{"compound": "V2Nb2CN3", "space_group": "No. 156", "system": "(11-20) surface plane, slab thickness = 7.2 Å", "method": "PBEsol", "net spin moment [μB per atom]": 0.22}
{"compound": "GaInNAs", "space_group": "No. 160", "system": "(11-20) surface plane, slab thickness = 9.3 Å", "method": "HSE06", "computed band-gap energy [eV]": 0.42}
{"compound": "GaPOS3", "space_group": "P1", "method": "HISS", "computed widest DOS gap near the Fermi level E_F [eV]": 4.774, "computed E_gap (HOMO-LUMO) [eV]": 4.774, "G_VRH [GPa]": 21.49, "E_Hill [GPa]": 51.76, "Poisson's ratio (Voigt–Reuss–Hill average)": 0.204}
{"compound": "Sn2Co2Ca", "space_group": "No. 139", "method": "PET-OMat-S (machine-learned potential)", "formation enthalpy [eV/atom]": -0.18}
{"compound": "SRO (SrRuO3)", "space_group": "No. 20", "system": "neutral Sr vacancy (V_Sr) (5-fold site), 40-atom supercell", "method": "r2SCAN", "electronic density of states near the Fermi level (within about 0.4 eV) [states/eV per atom]": 0.575}
{"compound": "AuLaAs", "space_group": "No. 156", "method": "PET-OMAD-S (machine-learned potential)", "lowest zone-centre optic mode frequency (negative when imaginary) [cm-1]": 59.14}
{"compound": "Al3BP3As", "space_group": "No. 25", "system": "substitutional C impurity at the As site (C_As), 1 out of 4", "method": "LDA", "remark": "doubtful: it includes the strain energy of another functional's geometry", "energy of substitution [eV]": 1.35}
{"compound": "ScYCSe", "space_group": "No. 186", "method": "PET-OMat-S (machine-learned potential)", "remark": "without LO-TO splitting", "highest optical phonon frequency at Γ [cm-1]": 542}
{"compound": "Cu3NiTe4", "space_group": "P-43m", "system": "Sb substituting for Te, 1 in 16", "method": "r2SCAN", "electronic density of states near the Fermi level (within about 0.4 eV) [states/eV per atom]": 0.646}
{"compound": "Ag3NO3Se", "space_group": "No. 161", "system": "substitutional Ge impurity at the Se site (Ge_Se), 1 out of 4", "method": "r2SCAN+rVV10", "remark": "doubtful: it includes the strain energy of another functional's geometry", "energy of substitution [eV]": -1.62}
{"compound": "SnIn8Ca2", "space_group": "No. 65", "system": "substitutional Hf impurity at the Ca site (Hf_Ca), 1 out of 6", "method": "optPBE-vdW", "remark": "doubtful: it includes the strain energy of another functional's geometry", "energy of substitution [eV]": 1.56}
{"compound": "UMoC2", "space_group": "Pnma", "system": "W substituting for Mo, 25% W", "method": "LDA+SOC", "electronic density of states near the Fermi level (within about 0.4 eV) [states/eV per atom]": 0.989}
{"compound": "LaAl3O6", "space_group": "C2/c", "system": "(001) surface, 5.4 Å film", "method": "HSE06", "computed band-gap energy [eV]": 5.04}
{"compound": "Hf2Mo2C3", "space_group": "C2/m", "method": "PBEsol+DMFT", "largest screened d-shell local moment in the paramagnetic phase [μB]": 0.123, "maximum short-time (τ = 0) d-shell moment [μB]": 1.735, "ratio of the quasiparticle effective mass to the band mass": 1.073}
{"compound": "Hf4CN", "space_group": "No. 65", "system": "(010) surface plane, slab thickness = 15.1 Å", "method": "HSE06", "electronic density of states near the Fermi level (within about 0.2 eV) [states/eV per atom]": 0.370}
{"compound": "NiCo2Ru2Si10", "space_group": "No. 12", "system": "(110) surface plane, slab thickness = 9.1 Å", "method": "HSE06", "computed band-gap energy [eV]": 0.00}
{"compound": "Ga2PAs", "space_group": "P4/mmm", "method": "MACE-MPA-0 (machine-learned potential)", "bulk elastic modulus [GPa]": 85}
{"compound": "CoCsC4O4", "space_group": "No. 82", "system": "substitutional Cl impurity at the O site (Cl_O), 1 out of 16", "method": "HISS", "computed widest DOS gap near the Fermi level E_F [eV]": 2.954, "computed E_gap (HOMO-LUMO) [eV]": 2.954, "M_tot per cell [μB]": 1, "highest spin magnetic moment among all atomic sites [μB]": 0.592}
{"compound": "nickel monoboride (NiB)", "space_group": "No. 15", "system": "substitutional Cl impurity at the B site (Cl_B), 1 out of 16", "method": "LDA", "electronic density of states near the Fermi level (within about 0.4 eV) [states/eV per atom]": 0.419}
{"compound": "Zn5NiPd", "space_group": "No. 123", "method": "HSE06", "electronic density of states near the Fermi level (within about 0.4 eV) [states/eV per atom]": 0.278}
{"compound": "SnCs2Cl3Br", "space_group": "No. 107", "method": "r2SCAN", "directionally averaged hole effective mass (harmonic mean) [m_0]": 0.224}
{"compound": "Bi2Ni", "space_group": "No. 205", "system": "(110) surface plane, slab thickness = 9.2 Å", "method": "HSE06", "electron work function [eV]": 4.09}
{"compound": "Rb3As2", "space_group": "No. 15", "method": "r2SCAN", "cell volume per atom [Å³/atom]": 37.0}
{"compound": "BaCaCu2Si2", "space_group": "P-3m1", "system": "Al substituting for Si, 1 in 8", "method": "HSE06", "remark": "doubtful: it includes the strain energy of another functional's geometry", "energy of substitution [eV]": 0.52}
{"compound": "IrKSe2", "space_group": "No. 166", "system": "(11-20) surface plane, slab thickness = 9.7 Å", "method": "r2SCAN", "E_surf [J/m^2]": 0.82}
{"compound": "ordered Sn0.25Ge0.75", "space_group": "No. 2", "system": "substitutional P impurity at the Sn site (P_Sn) (next to 2 Ge and 2 Sn), 1 out of 8", "method": "PBEsol", "remark": "doubtful", "energy of substitution [eV]": 0.08}
{"compound": "SnBa2GeO6", "space_group": "No. 4", "method": "SevenNet-0+D3(BJ) (machine-learned potential)", "bulk elastic modulus [GPa]": 53}
{"compound": "potassium metaborate (KBO2)", "space_group": "No. 167", "system": "neutral O vacancy (V_O) (6-fold site), 48-atom supercell", "method": "HSE06", "computed widest DOS gap near the Fermi level E_F [eV]": 3.482, "computed E_gap (HOMO-LUMO) [eV]": 3.482}
{"compound": "Zn3S2Se", "space_group": "No. 36", "system": "(110) surface plane, slab thickness = 3.8 Å", "method": "r2SCAN", "electron affinity (EA) [eV]": 2.89}
{"compound": "Zn2CaSrCl8", "space_group": "No. 82", "method": "PBEsol+U", "remark": "doubtful: it includes the strain energy of another functional's geometry", "mixing energy relative to SrZnCl4 and CaZnCl4 in the I41/a structure [meV/atom]": 2.759}
{"compound": "ilmenite-type magnesium metasilicate", "system": "substitutional Ir impurity at the Mg site (Ir_Mg), 1 out of 14", "method": "r2SCAN", "a-axis length [Å]": 4.733, "length of lattice vector c [Å]": 13.70, "average of the 6 shortest interatomic distances from the doping site [Å]": 2.164, "atomic volume change ΔΩ/Ω_0 [%]": 1.121}
{"compound": "rhombohedral arsenic telluride", "system": "sheet, 3 ML", "method": "rVV10", "CBM effective mass [m_0]": 0.05}